DFT results

With EAM (force field), we obtain for beta-Cu3Ti (-1.5% uniaxial strain along [100]) a volume per atom of 13.2 Å³ per atom.

With TM, we obtain for tetragonal NiVBaAs2 [I-4m2] (remark: doubtful: it includes the strain energy of another functional's geometry) a ΔH_f of -0.77 eV per atom.

Calculations on tetragonal Zn3S2Te [I-4m2] (+1.2% biaxial strain in the (001) plane) with hybrid DFT (HSE06) yield a theoretical direct gap E_g,dir of 2.165 eV, a strain energy per atom of 1.453 meV per atom and an average of the two in-plane principal stresses (tension taken as positive) of 0.973 GPa.

With GW (G₀W₀@PBE), we obtain for ScC2 [P6/mmm] a theoretical VBM–CBM gap of 0.00 eV.